Computed values

compound, space group, functional, remark, bulk over shear modulus, longitudinal sound speed [km/s], transverse sound speed [km/s], mean sound speed [km/s], Debye temperature [K], minimum lattice thermal conductivity [W/(m K)]
monoclinic NbRhPt4, C2/m, DFT (r2SCAN), "metallic, and in good metals electrons carry most of the heat", 2.59, 4.82, 2.43, 2.73, 327, 0.88